DFT results

process InCl2(NSi2H6)(g) + e⁻ → InCl(NSi2H6)(g) + Cl⁺(g) + 2e⁻ by PBE0-D3(BJ)//ωB97X-D3(BJ) (remark: not checked against measurements) → thermochemical threshold energy at 0 K 16.70 eV
wurtzite GaN (P63mc), interstitial Au by r2SCAN with HSE06 band edges (remark: a lower state may be missing; spin-orbit coupling matters here, and is left out; less sure for a partly filled d or f shell; the host's gap may be too narrow) → transition level above valence band (+1/0) 3.04 eV, transition level below conduction band (+1/0) 0.17 eV
cubic scandium trialuminide (Pm-3m), Ag in solid solution, chemical potentials bounded by the elemental phases or spontaneous vacancy formation, competing compounds not considered by RPBE on r2SCAN geometries (remark: the same calculation in r2SCAN missed its lab check) → equilibrium activation energy of diffusion by Al vacancies, from its most stable site (Al-rich) 2.36 eV, equilibrium activation energy of diffusion by Al vacancies, from its most stable site (Sc-rich) 1.78 eV
low-density amorphous InGaZnO4 (5.53 g/cm³), O atom (neighbours In at 2.09 Å (which has 5 O), In at 2.21 Å (6 O), In at 2.22 Å (6 O), In at 2.45 Å (6 O)), non-defective cell, melt-quench realization 2, spectrum broadened by 1 eV, photon energies calibrated using the experimental ZnO peak by LAK with a full core hole on r2SCAN geometries (remark: not checked against measurements; a learned potential made the glass) → peak cross-section of the O K-edge absorption (1st of 3 peaks) 0.94 Mb, peak cross-section of the O K-edge absorption (2nd of 3 peaks) 0.76 Mb, peak cross-section of the O K-edge absorption (3rd of 3 peaks) 0.35 Mb
orthorhombic dimolybdenum carbide (Pbcn), interstitial tungsten diffusion, setting with a shortest and b longest by r2SCAN (remark: not checked against measurements; a lower path may be missing) → migration barrier (within the (001) plane) 1.00 eV, migration barrier (in all three dimensions) 1.13 eV, solution energy at the highest saddle (against bulk W) 7.04 eV, migration barrier as a true interstitial, never resting on a host atom's site 0.83 eV
amorphous indium gallium zinc oxide with an atomic ratio of In:Ga:Zn = 4:1:1, O atom (neighbours Zn at 1.94 Å (which has 5 O), In at 2.04 Å (6 O), In at 2.05 Å (5 O); 3.16 Å from the defect) at an O vacancy (charge 0; the missing O was bonded to 3 In and 1 Zn; nearest metals In at 1.9 Å, In at 2.0 Å, In at 2.4 Å, Zn at 2.7 Å and Ga at 3.6 Å) by r2SCAN ΔSCF (remark: not checked against measurements; a learned potential made the glass; it may ionize in a larger cell) → core-level O 1s binding-energy shift (relative to its element's mean in the defect-free film) -0.77 eV
cyclo[CCH2CH2CHCHCH2CH2CH] adsorbed on Ir(111) precovered with 5.0 O per nm², 1.61 nm² cell by optB88-vdW//rev-vdW-DF2 (remark: the same calculation in rev-vdW-DF2 missed its lab check on clean surfaces; the clean surface's cell may differ in width) → change in adsorption energy from the clean surface (positive if weaker) 0.20 eV
surface reaction BH2_ads → BH_ads + H_ads on single-crystal Ru(10-11) by r2SCAN+rVV10//rev-vdW-DF2 (remark: the same calculation in rev-vdW-DF2 missed its lab check) → activation barrier from the adsorbed reactant 0.08 eV
bare TiN(100), reaction [C4H9S]* + MoCp2H2 → H* + [C4H9S]MoH(C5H5)2 (MoCp2H2 = bis(cyclopentadienyl)dihydridomolybdenum) at a full inhibitor layer of butanethiol (bound by BuSH → C4H9S* + ½ H2; 5.6 per nm²), 1.78 nm² cell, gas at 10 Pa by transition-state theory on optB88-vdW//r2SCAN+rVV10 (remark: not checked against measurements; from a constrained structure, not a true saddle; the final products' energy is unknown; the reference layer relaxed to a lower form; with estimated vibrations) → log10 of the net rate per site in s⁻¹, ignoring competing reactions (150 °C) -49.6, log10 of the net rate per site in s⁻¹, ignoring competing reactions (250 °C) -40.3, log10 of the net rate per site in s⁻¹, ignoring competing reactions (350 °C) -34.0
hydroxylated β-Ga2O3(010) with 5.8 terminal and 5.8 bridging OH/nm², reaction O-H* + ZnCl2 → O-ZnCl* + HCl (first ligand exchange), in-plane supercell area 1.37 nm² by r2SCAN+rVV10 (remark: not checked against measurements) → reaction energy (from the separated reactants to the separated products) -0.87 eV, reaction energy (from the separated reactants to the adsorbed products, before desorption) -1.31 eV, desorption energy of the gaseous product 0.44 eV
interstitial C in a stack of amorphous SiO2 between Mo(110) electrodes with 1.8 more O per nm², in the electrode's outer plane at interface 1, 8.9×10¹³ per cm² by LAK (remark: one site in one model; includes a wider rearrangement of the stack; not checked against measurements) → formation energy at the electrode's Fermi level (against graphite) -0.08 eV
gas-phase reaction HfCl3(NHiPr) → HfHCl3 + HN=CMe2 by CCSD(T)//PBE0-D3(BJ) (remark: not checked against measurements; the saddle lies below the separated products) → activation enthalpy at 298 K (one step) 157.9 kJ/mol